Computed values

formula	measured	functional	remark	result
WIr3 on diamond(001)	-	r²SCAN with HSE06 band edges	this method failed its lab check	n-type Schottky barrier 4.49 eV; p-type Schottky barrier 0.80 eV
film of hexagonal Sc5Si3(0001) on trigonal La2O3(0001)	-	r²SCAN+rVV10 with HSE06 band edges	this method failed a lab check: a barrier's change between two metals on one substrate	n-type Schottky barrier 1.71 eV; p-type Schottky barrier 3.56 eV
film of C49 HfGe2(010) on rhombohedral MoS2(0001)	-	r²SCAN+rVV10 with HSE06 band edges	this method failed a lab check: a barrier's change between two metals on one substrate	n-type Schottky barrier 0.40 eV; p-type Schottky barrier 1.01 eV
LaB6 on Si(100)	-	r²SCAN with HSE06 band edges	this method failed its lab check	n-type Schottky barrier 0.45 eV; p-type Schottky barrier 0.67 eV
In2O3(01−12) (corundum type)/Cu(111) interface	-	r²SCAN+rVV10 with HSE06 band edges	-	n-type Schottky barrier -0.03 eV
Hf2Ga on GaAs(100)	-	r²SCAN with HSE06 band edges	this method failed its lab check	n-type Schottky barrier 0.58 eV; p-type Schottky barrier 0.64 eV
film of tetragonal Nb3B2(100) on NaCl-type KH(100)	-	r²SCAN+rVV10 with HSE06 band edges	this method failed a lab check: a barrier's change between two metals on one substrate	n-type Schottky barrier 0.73 eV; p-type Schottky barrier 3.77 eV
Be on GaAs(110)	Be on GaAs: Schottky barrier for electrons 0.81 eV ((110) face, 300 K, n-type, atomically clean surface, photoresponse)	r²SCAN with HSE06 band edges	this method failed a lab check: a barrier's change between two contacts on one III–V crystal; this method failed a lab check: a barrier's change between two nitrides or other such compounds on Si or Ge	n-type Schottky barrier 0.40 eV; p-type Schottky barrier 0.83 eV
PtAl2 on 4H-SiC(000-1)	-	r²SCAN with HSE06 band edges	this method failed its lab check	n-type Schottky barrier 1.29 eV; p-type Schottky barrier 1.85 eV
Nb3Pb on AlGaN2(0001)	-	r²SCAN with HSE06 band edges	this method failed its lab check	n-type Schottky barrier 1.30 eV; p-type Schottky barrier 2.88 eV
I4/mmm VNi3(001) on P42/nmc ZrO2(001)	-	r²SCAN+rVV10 with HSE06 band edges	this method failed a lab check: a barrier's change between two metals on one substrate	n-type Schottky barrier 1.76 eV; p-type Schottky barrier 3.93 eV
NiSb on Ga2AsP(001)	-	r²SCAN with HSE06 band edges	this method failed a lab check: a barrier's change between two contacts on one III–V crystal; this method failed a lab check: a barrier's change between two nitrides or other such compounds on Si or Ge	n-type Schottky barrier 1.18 eV; p-type Schottky barrier 0.63 eV
MoN on Si(100)	-	r²SCAN with HSE06 band edges	this method failed its lab check	n-type Schottky barrier 0.52 eV; p-type Schottky barrier 0.60 eV
LuSi on Si(111), with segregated Ga	-	r²SCAN with HSE06 band edges	this method failed its lab check	n-type Schottky barrier 0.56 eV; p-type Schottky barrier 0.55 eV
SiO2(110) (rutile type)/Cu(111) interface	Cu on SiO2 (amorphous): Schottky barrier for electrons 3.75 eV (film, MOS capacitance-voltage)	r²SCAN+rVV10 with HSE06 band edges	-	n-type Schottky barrier 3.11 eV
LaPd5 on ZnO(000-1)	-	r²SCAN with HSE06 band edges	this method failed its lab check	n-type Schottky barrier -0.01 eV; p-type Schottky barrier 2.50 eV